Computed values

## orthorhombic CuAlH₄ [Cmmm, orthorhombic]
LDA results
formation energy: -0.04 eV per atom

## hexagonal Mg₃Y₂In₃ [P6̄m2, hexagonal]
r²SCAN results
density of electronic states g(E) within roughly 0.2 eV on either side of the Fermi level: 0.577 states/eV per atom

## MnP-type molybdenum monoarsenide
rSCAN results
density of electronic states g(E) within roughly 0.2 eV on either side of the Fermi level: 0.563 states/eV per atom

## Bi₂Sb₂S₃Te₂Se, freestanding sheet
HSE06@PBE results
remark: doubtful
ionisation energy: 5.43 eV

## rhombohedral Hf₂CSi [R3̄m, rhombohedral], under biaxial strain of -1% in the (0001) plane
SevenNet-0 (machine-learned potential) results
energy difference ΔE with respect to the unstrained lattice: 2.209 meV per atom
average in-plane stress (σ_xx + σ_yy)/2 (tensile > 0): -2.257 GPa

## rock-salt ytterbium monosulfide
PET-OMat-S (machine-learned potential) results
remark: without LO-TO splitting
ω_max(Γ): 270 cm^-1
experiment: zone-centre TO phonon = 203 cm⁻¹ (77 K, IR)

## quicklime
revPBE+D3(BJ) results
formation energy: -3.09 eV per atom
experiment: formation enthalpy = -634.9 kJ/mol (cubic, 298 K)

## trigonal PdTeSe [P3m1, trigonal], +3% biaxial strain parallel to (0001), zero out-of-plane strain
PBE results
density of electronic states g(E) within roughly 0.2 eV on either side of the Fermi level: 0.445 states/eV per atom

## AlIn4GaS6, sheet, on the lattice of AlIn4GaSe6
PBE results
remark: doubtful
conduction band minimum below the vacuum level: 4.91 eV

## FeTe [Cmme], +2.4% biaxial strain in the (001) plane
HSE06 results
largest atomic spin magnetic moment: 3.111 μB
experiment: unstrained FeTe (P4/nmm): ordered moment = 2 μB (for Fe, approximate value, slight excess Fe, neutron diffraction)

## In2Ga2P3Sb [Pm]
SevenNet-0 (machine-learned potential) results
mean atomic volume: 25.3 A^3/atom

## cubic ScHgGe [F4̄3m, cubic]
PBE results
density of electronic states g(E) within roughly 0.2 eV on either side of the Fermi level: 0.724 states/eV per atom
Fermi velocity averaged over the Fermi surface: 4.336 10⁵ m/s

## monoclinic Zr₆TiGeO₁₆ [C2, monoclinic]
SevenNet-l3i5+D3(BJ) (machine-learned potential) results
softest optical mode frequency at q = 0 (negative if unstable): 47.94 cm^-1

## monoclinic SnSiO₄ [P2₁/c, monoclinic], uniaxial [100] strain of -1%
TPSS results
effective mass of electrons: 0.28 m_e

## cubic germanium monotelluride [Fm3̄m, cubic]
HSE06 results
remark: doubtful: the step to a band edge, which was taken from another method's bands, may not hold here
calculated VBM–CBM gap: 0.51 eV
experiment: GeTe (R3m): optical gap = 0.8 eV (crystalline, approximate absorption edge, probably Burstein-shifted above the true gap)

## Y2ScInN4 [Cm]
rSCAN results
calculated smallest direct gap: 1.711 eV

## tetragonal Si₂GeSn [P4̄m2, tetragonal]
SCAN results
formation energy: 0.15 eV per atom

## orthorhombic PZT 50/50 [Pmm2, orthorhombic]
PBEsol results
lattice constant a: 4.007 Å
unit-cell parameter b: 7.932 Å
lattice parameter c: 4.274 Å
mass per unit volume: 7.938 g/cc
average nearest-neighbour interatomic distance: 2.032 Å
smallest first-neighbour distance of lead: 2.471 Å

## trigonal HgSiBi₂ [P3m1, trigonal]
PBEsol results
mass per unit volume: 7.930 g/cc
average nearest-neighbour interatomic distance: 2.735 Å
lattice constant a: 4.554 Å
lattice parameter c: 7.541 Å
avg. NN distance at the Hg site (4 neighbors): 2.831 Å

## hcp cobalt [P6₃/mmc, hexagonal]
r²SCAN results
density of electronic states g(E) within roughly 0.2 eV on either side of the Fermi level: 0.773 states/eV per atom
Fermi velocity averaged over the Fermi surface: 3.655 10⁵ m/s
degree of spin polarisation around E_F: -68.77 %
largest atomic spin magnetic moment: 1.934 μB
experiment: ordered moment = 1.72 μB (for Co, 0 K, neutron diffraction)

## orthorhombic CdMnTe₂ [Pmn2₁, orthorhombic]
r²SCAN results
remark: not the ground state
total magnetic moment per atom: 1.25 μB/atom

## tetragonal Mn2Sb [P4/nmm], -1.6% biaxial strain in the (001) plane
PBE results
lattice constant a: 3.842 Å
lattice parameter c: 6.579 Å
mass per unit volume: 7.922 g/cc
average nearest-neighbour interatomic distance: 2.666 Å
smallest first-neighbour distance of antimony: 2.722 Å
distance from antimony to the furthest atom in its first coordination sphere: 2.785 Å
experiment: unstrained Mn2Sb (C38 type, P4/nmm): a = 4.09, c = 6.57 Å; unstrained Mn2Sb (P4/nmm): density = 7 g/cm³

## hexagonal Be₂Mn [P6₃/mmc, hexagonal], under biaxial strain of +0.8% in the (0001) plane
PBEsol results
lattice constant a: 4.159 Å
lattice parameter c: 6.697 Å
mass per unit volume: 4.831 g/cc
average nearest-neighbour interatomic distance: 2.158 Å
smallest first-neighbour distance of manganese: 2.391 Å
distance from manganese to the furthest atom in its first coordination sphere: 2.537 Å
experiment: unstrained Be2Mn (MgZn2 type, P63/mmc): a = 4.231, c = 6.909 Å; unstrained Be2Mn (P63/mmc): density = 4.494 g/cm³ (X-ray density)

## Y4Bi3Sb [Pm-3m]
optB88-vdW results
remark: without LO-TO splitting
ω_max(Γ): 153 cm^-1